DFT results

Within r2SCAN+rVV10, Cr1 Nb1 S1 Se4 (P21/m, #11) (remark: the magnetic order is undecided) is found to have a net magnetization of 0.41 μB/atom.